DFT results

formula; symmetry; system; functional; result
BaPt2In; R-3m, #166; -; MS1; calculated band gap 0.0 eV
chromium diarsenide (CrAs2); C2/m, #12; uniaxial [001] strain of +3%; DFT (r2SCAN); V/N 15 A^3/atom
ScCu4Ga; F-43m, #216; -; DFT (r2SCAN); V/N 14 A^3/atom
KNaZn2P2; P4mm, #99; -; DFT (r2SCAN); V/N 21 A^3/atom